First-principles data

The (10-10) surface of CuZn (R-3m) (3.8 Å film) was studied in WC (remark: doubtful), where its density of electronic states g(E) within roughly 0.2 eV on either side of the Fermi level equals 0.342 states/eV per atom.
The (11-20) surface of AlNb<sub>2</sub>C MAX phase (P6<sub>3</sub>/mmc, hexagonal) (d<sub>slab</sub> = 4.7 Å) was studied in DFT-PBEsol, where its density of electronic states g(E) within roughly 0.2 eV on either side of the Fermi level equals 0.505 states/eV per atom.
The (11-20) surface of Zr<sub>2</sub>CSn MAX phase (d<sub>slab</sub> = 8.4 Å) was studied in DFT-r2SCAN, where its density of electronic states g(E) within roughly 0.2 eV on either side of the Fermi level equals 0.461 states/eV per atom.
The (1 1 0) surface of B2 CoGa (d<sub>slab</sub> = 12.2 Å) was studied in DFT-PBE, where its density of electronic states g(E) within roughly 0.2 eV on either side of the Fermi level equals 0.600 states/eV per atom.
The (0 1 0) surface of NbTiSi<sub>4</sub> (Amm2, orthorhombic) (d<sub>slab</sub> = 3.5 Å) was studied in DFT-PBEsol, where its density of electronic states g(E) within roughly 0.2 eV on either side of the Fermi level equals 0.986 states/eV per atom.
The (0001) surface of hexagonal close-packed zinc metal (d<sub>slab</sub> = 14.8 Å) was studied in DFT-PBE, where its density of electronic states g(E) within roughly 0.2 eV on either side of the Fermi level equals 0.202 states/eV per atom.
Within DFT-PBE, the (1 0 0) surface of rutile iridium(IV) oxide (d<sub>slab</sub> = 4.5 Å) is found to have a density of electronic states g(E) within roughly 0.2 eV on either side of the Fermi level of 0.924 states/eV per atom.
Within DFT-PBEsol, CuSe2 (Pnnm) is found to have a density of electronic states g(E) within roughly 0.2 eV on either side of the Fermi level of 0.472 states/eV per atom.
Within vdW-DF-C09, the (100) surface of Co6Pd (C2/m) (12.6 Å film) is found to have a density of electronic states g(E) within roughly 0.2 eV on either side of the Fermi level of 1.156 states/eV per atom, a spin polarisation of the electronic states near the Fermi level of -73.42 % and a maximum local spin moment of 1.882 Bohr magnetons.
Within DFT-PBEsol, the (100) surface of GaAl5 (C2/m) (18.1 Å film) is found to have a density of electronic states g(E) within roughly 0.2 eV on either side of the Fermi level of 0.440 states/eV per atom.
The (0 1 0) surface of ordered Sn<sub>0.5</sub>Ge<sub>0.25</sub>Si<sub>0.25</sub> (Cm, monoclinic) (d<sub>slab</sub> = 11.0 Å) was studied in DFT-PBEsol (remark: doubtful), where its density of electronic states g(E) within roughly 0.2 eV on either side of the Fermi level equals 0.354 states/eV per atom.
Within DFT-PBE, the (1 0 0) surface of Cu<sub>2</sub>Pt (C2/m, monoclinic) (d<sub>slab</sub> = 4.0 Å) (remark: doubtful) is found to have a density of electronic states g(E) within roughly 0.2 eV on either side of the Fermi level of 0.706 states/eV per atom.
Within DFT-PBEsol, CoAl (R-3m) is found to have a density of electronic states g(E) within roughly 0.2 eV on either side of the Fermi level of 0.927 states/eV per atom, a mean Fermi speed of 3.313 10⁵ m/s, a spin polarisation of the electronic states near the Fermi level of -35.71 % and a maximum local spin moment of 0.703 Bohr magnetons.
MoNbN<sub>2</sub> (P-6m2, hexagonal) was studied in DFT-PBE, where its density of electronic states g(E) within roughly 0.2 eV on either side of the Fermi level equals 0.441 states/eV per atom and its mean Fermi speed equals 3.995 10⁵ m/s.
Within DFT-PBEsol, the (11-20) surface of nickel monoaluminide (R-3m, rhombohedral) (d<sub>slab</sub> = 6.8 Å) is found to have a density of electronic states g(E) within roughly 0.2 eV on either side of the Fermi level of 0.670 states/eV per atom.
Within DFT-PBE, the (1 0 0) surface of WTi (Cmmm, orthorhombic) (d<sub>slab</sub> = 11.0 Å) is found to have a density of electronic states g(E) within roughly 0.2 eV on either side of the Fermi level of 1.275 states/eV per atom.